Simulation summary

Hg6As2ICl2 [P-1]; r2SCAN+rVV10; mean net atomic charge of Hg from Bader analysis: 0.25 e; mean net atomic charge of As from Bader analysis: 0.02 e; mean net atomic charge of I from Bader analysis: -0.40 e; mean net atomic charge of Cl from Bader analysis: -0.57 e
SrGa4O7 [Pmn21]; r²SCAN; mean net atomic charge of Sr from Bader analysis: 1.72 e; mean net atomic charge of Ga from Bader analysis: 1.92 e; mean net atomic charge of O from Bader analysis: -1.34 e
RbCdVBr6 [C2]; r2SCAN+U+rVV10; mean net atomic charge of Rb from Bader analysis: 0.87 e; mean net atomic charge of Cd from Bader analysis: 1.09 e; mean net atomic charge of V from Bader analysis: 1.66 e; mean net atomic charge of Br from Bader analysis: -0.60 e
Na4La2Br9 [P-3c1]; r2SCAN+rVV10; mean net atomic charge of Na from Bader analysis: 0.88 e; mean net atomic charge of La from Bader analysis: 1.78 e; mean net atomic charge of Br from Bader analysis: -0.78 e
Fr2LiInSb2 [Ibam]; r2SCAN+rVV10; mean net atomic charge of Fr from Bader analysis: 0.68 e; mean net atomic charge of Li from Bader analysis: 0.88 e; mean net atomic charge of In from Bader analysis: 0.42 e; mean net atomic charge of Sb from Bader analysis: -1.33 e
Ca2Fe5B4 [Fmmm]; r²SCAN; mean net atomic charge of Ca from Bader analysis: 1.36 e; mean net atomic charge of Fe from Bader analysis: 0.10 e; mean net atomic charge of B from Bader analysis: -0.80 e
NiPt8Cu2 [C2/m]; r²SCAN; mean net atomic charge of Ni from Bader analysis: 0.58 e; mean net atomic charge of Pt from Bader analysis: -0.18 e; mean net atomic charge of Cu from Bader analysis: 0.43 e
Mg3Nb2O8 [C2/m]; r²SCAN; mean net atomic charge of Mg from Bader analysis: 1.77 e; mean net atomic charge of Nb from Bader analysis: 2.73 e; mean net atomic charge of O from Bader analysis: -1.34 e